Computed values

Within DFT (PBEsol), PtTiCuAl3 [Pmm2] is found to have a bulk modulus B of 122 GPa.